Computed values

Q: What does PBEsol ΔSCF on r2SCAN+rVV10 geometries give for an Al atom (in C2H6Al; bonded to 2 C, and to 2 N of the surface) of the adsorbed product of the step N-H* + AlMe3 → N-AlMe2* + CH4 on TiN(111), with a full layer of NH in the places of the next N (coverage 1.08 per nm²) (remark: its lab check passed, but had no case like this; an idealized termination; its calibration, in a metal, may not carry over; the product may have lower forms)?
A: The core-level Al 2p3/2 binding energy (from the Fermi level, calibrated to one measured line) is 72.94 eV.

Q: What does r2SCAN ΔSCF on r2SCAN+rVV10 geometries give for an Al atom (in C2H6Al; bonded to 2 C, and to Br of the surface) of reacted AlMe3 (split into C2H6AlBr (with Br from the slab, with no bond to the surface) and CH3 (on Si)) on Br–Si(100)(2×1) with one Si–Br bond per dimer atom (0.85 nm⁻² coverage) (remark: its lab check passed, but had no case like this; its calibration, in a metal, may not carry over; other products may be lower)?
A: The core-level Al 2p3/2 binding energy (from the vacuum level of the adsorbate-free surface, calibrated to one measured line) is 79.18 eV.

Task: estimate the HSE06 ΔSCF on r2SCAN+rVV10 geometries result for a surface Al atom (bonded to 3 O, and to Br of the adsorbate; 0.2 Å above the adsorbate-free surface's top heavy atom) beside intact adsorbed Br2 on bare α-Al2O3 (0001) substrate (0.73 nm⁻² coverage) (remark: its lab check passed, but had no case like this; its calibration, in a metal, may not carry over).
Answer: core-level Al 2p3/2 binding energy (from the vacuum level of the adsorbate-free surface, calibrated to one measured line) 78.82 eV

Task: estimate the RPBE ΔSCF on r2SCAN+rVV10 geometries result for a surface Al atom (bonded to 6 Al, and to B of the adsorbate; 0.3 Å above the adsorbate-free surface's top heavy atom) beside the adsorbed product of the step B2H6 → H* + B2H5* (B2H6 dissociates at its B-H bond) on bare (111)-oriented aluminum surface (0.91 nm⁻² coverage) (remark: its lab check passed, but had no case like this; the product may have lower forms).
Answer: core-level Al 2p3/2 binding energy (from the Fermi level, calibrated to one measured line) 72.58 eV and core-level Al 2p3/2 binding-energy shift (relative to the substrate's own line) -0.06 eV